First-principles data

## monoclinic zirconium dioxide [#14], Cl-on-O substitution neighboring a Mg-on-Zr substitution, charge 0, spin 1/2, on the O site with 3 Zr at a mean 2.09 Å, about C1 symmetry, nucleus: Zr with 7 O at 2.05 to 2.33 Å, 2.15 Å from the atom with the most spin
DFT-HSE06 results
remark: this charge is never the stable one; the isotropic part is numerically unsure by about 3 MHz; the isotropic part lacks core polarization
isotropic hyperfine parameter a for zirconium-91: 10.7 MHz

## ferroelectric orthorhombic hafnia, C-on-O substitution neighboring a Zr-on-Hf substitution, charge +1, spin 1/2, on the O site with 4 Hf at a mean 2.18 Å, about C1 symmetry, nucleus: Zr with 7 O at 1.97 to 2.80 Å and 1 C at 2.25 Å, part of the defect, 2.25 Å from the atom with the most spin
DD-PBE0 on HSE06 geometries results
remark: the isotropic part is numerically unsure by about 3 MHz; the electron may be partly the host's own; the isotropic part lacks core polarization
isotropic hyperfine parameter a for zirconium-91: 6.54 MHz

## HfZrO4 [Pc], Al on Hf's site next to interstitial H, polar orthorhombic phase, Hf and Zr in alternate (001) planes, charge -1, spin 1/2, about C1 symmetry, nucleus: Zr with 7 O at 2.04 to 2.31 Å, 3.55 Å from the atom with the most spin
DD-PBE0 on HSE06 geometries results
remark: hardly checked against measurements for such a metal; this charge is never the stable one; much of the isotropic part may be the PAW potential's error; the isotropic part is numerically unsure by about 3 MHz; the orbital term is left out, and may be large; the isotropic part lacks core polarization
isotropic hyperfine parameter a for zirconium-91: -7.53 MHz

## zircon-type ZrSiO4, F-on-O substitution neighboring a P-on-Si substitution, charge +1, spin 1/2, about Cs symmetry, nucleus: Zr with 7 O at 2.11 to 2.27 Å and 1 F at 2.23 Å, 3.53 Å from the atom with the most spin
PBEsol on HSE06 geometries results
remark: this charge is never the stable one; the isotropic part is numerically unsure by about 3 MHz; the isotropic part lacks core polarization
isotropic hyperfine parameter a for zirconium-91: -9.59 MHz